Simulation summary

H2O on a (2×2)-O overlayer at fcc hollows on Pt(111), θ_O = 1/4 ML, adsorbed without dissociation, 0.94/nm²
functional: rev-vdW-DF2
shortest bond length between an O atom of the adsorbate and an Pt atom of the surface: 2.37 Å